DFT results

We ran PBEsol on HSE06 geometries on an O vacancy (charge 0; 3.9 Å into the amorphous InGaZnO4 from the interface; nearest its centre are Ga at 1.4 Å, Zn at 1.8 Å and Ga at 2.1 Å) in a stack of amorphous Al2O3/amorphous InGaZnO4 heterostructure (remark: atoms' shifts narrowly missed their lab check; one small model of the interface; includes a wider rearrangement of the stack) and found that its initial-state O 1s binding-energy shift caused by the defect (one atom 3.1 Å from the defect's centre) is -0.43 eV, its initial-state In 3d binding-energy shift caused by the defect (one atom 3.2 Å from the defect's centre) is -0.29 eV, its initial-state O 1s binding-energy shift caused by the defect (one atom 3.6 Å from the defect's centre) is -0.23 eV, its initial-state O 1s binding-energy shift caused by the defect (one atom 3.7 Å from the defect's centre) is -0.04 eV and its initial-state In 3d binding-energy shift caused by the defect (one atom 3.8 Å from the defect's centre) is -0.19 eV.

We ran harmonic transition-state theory on rev-vdW-DF2 on the dissociation of adsorbed CH3CH2CH3 into adsorbed CH3CH2CH2 and H on the Co/Si-terminated CoSi2(110) surface (remark: this method missed its lab check on barriers) and found that its log10 of the forward rate constant in s⁻¹ (200 °C) is 2.5, its log10 of the forward rate constant in s⁻¹ (300 °C) is 4.1, its log10 of the forward rate constant in s⁻¹ (400 °C) is 5.3, its log10 of the backward rate constant in s⁻¹ (300 °C, per site at unit coverages) is 5.7 and its log10 of the reaction probability per collision from the gas (300 °C) is -8.1.

We ran PBE0-D3(BJ)//ωB97X-D3(BJ) on the gas-phase ligand exchange NbH3Cp2 + SiH2Cl2 → NbH2Cp2Cl + SiH3Cl (remark: not checked against measurements) and found that its reaction enthalpy at 298 K is 16.0 kJ/mol.

When the reaction Si-O + H2 → Si-H + H-O of one molecule with one Si-O bond in amorphous La2Si2O7 (lowest found in a search over such bonds) is calculated with rev-vdW-DF2 on r2SCAN+rVV10 geometries (remark: barely checked against measurements; a learned potential made the glass; probably about 0.2 eV too low, to judge by coupled cluster on molecules; the search is unsure in glasses with a metal; the attacked bond doesn't fully break), the transition-state energy (relative to the free gas and the empty glass) is 1.30 eV.

When an In atom (bonded to 5 O; to 6 O without the defect; 2.17 Å from the defect) at an O vacancy (charge +2; the missing O was bonded to 2 In and 1 Zn; nearest metals In at 2.2 Å, In at 2.3 Å, Zn at 2.5 Å, Zn at 2.9 Å and Ga at 3.5 Å) in amorphous In-Ga-Zn oxide (In:Ga:Zn = 2:1:2) is calculated with LAK on r2SCAN geometries (remark: such values missed their lab check, which had only other elements; a learned potential made the glass), the quadrupole coupling C_Q of ¹¹⁵In is 220 MHz.

When layered hexagonal (held flat) Al0.75Sc0.25N with Si on 6.25% of the cation sites and compensating vacancies on 2.08% of the cation sites (clamped to the wurtzite phase's (0001) plane at -2% biaxial strain, one quasi-random Al32Sc12Si3N48 cell) is calculated with LDA (remark: not checked against measurements), the energy relative to the wurtzite film is 379.8 meV per formula unit.

When the complex formed by magnesium at the silicon position and a vacancy on the oxygen sublattice in alpha-quartz SiO2 (M_tot = 1 μ_B at q = +1, M_tot = 0 μ_B at q = 0) is calculated with r2SCAN (remark: such values missed their lab check), the relaxation energy (charge +1, from the geometry of charge 0) is 0.67 eV, the Huang Rhys factor (charge +1, from the geometry of charge 0) is 14, the effective phonon energy (charge +1, along the +1/0 configuration coordinate) is 30 meV, the relaxation energy (charge 0, from the geometry of charge +1) is 0.75 eV, the Huang Rhys factor (charge 0, from the geometry of charge +1) is 16 and the effective phonon energy (charge 0, along the +1/0 configuration coordinate) is 32 meV.

When indium in an interstitial position in NbSi2 (space group P6222) is calculated with PBEsol on r2SCAN geometries (remark: not checked against measurements; it pushes an atom of Si off its site), the solution energy (against bulk In) is 4.83 eV.

When the reaction Co(iPr-dad)2* → Co(iPr-dad)* + iPr-dad* on Co/Si-terminated CoSi(100) precovered with 2.6 CH3 per nm² (1.56 nm² cell, iPr-dad: 1,4-diisopropyl-1,4-diazabutadiene) is calculated with optB88-vdW//rev-vdW-DF2 (remark: the same calculation in rev-vdW-DF2 missed its lab check on clean surfaces' barriers; the program warned about an electronic state; no saddle, and the path may rise further), the energy of the proposed path's top above the adsorbed reactant is 1.61 eV.

We ran r2SCAN on an added nitrogen atom in amorphous TiN (one cell, deepest site, neighbors: Ti (1.89 Å), Ti (1.96 Å), Ti (1.98 Å), Ti (1.98 Å), ZPE excluded) (remark: not checked against measurements; a learned potential made the glass) and found that its solution energy at the most stable site (per atom, from N2 gas) is -2.35 eV.

When the complex formed by silicon at the hafnium position and the oxygen self-interstitial in ferroelectric orthorhombic HfO2 (charge -1, spin 1/2, about C1 symmetry, nucleus: Hf with 8 O at 2.12 to 2.44 Å, 2.26 Å from the atom with the most spin) is calculated with r2SCAN on HSE06 geometries (remark: this charge is never the stable one; the electron may be partly the host's own), the net spin on the atom (in its Voronoi cell) is -0.009 electrons.

We ran PBEsol on HSE06 geometries on S on C's site next to interstitial F in 4H-SiC (space group P63mc) (4H polytype, charge 0, spin 1/2, on the hexagonal site of C, about Cs symmetry, nucleus: Si with 3 C at 1.84 to 1.85 Å and 1 S at 2.16 Å, with the most spin) (remark: probably depends on the cell's size; a mean over unlike nuclei or directions; the isotropic part lacks core polarization) and found that its isotropic ²⁹Si hyperfine coupling a is -30.6 MHz and its axial ²⁹Si hyperfine coupling b (A∥ = a + 2b) is -16.0 MHz.